DFT results

Calculations on intermetallic YZn2Ga2 (I4/mmm, no. 139) with r²SCAN yield an average volume per atom of 17.9 Å3/atom.